Crystal	Symmetry	Functional	Remark	Energy of formation [eV per atom]
Cu2HgSnSeSTe2	P1	DFT-LDA	doubtful: it includes the strain energy of another functional's geometry	-0.20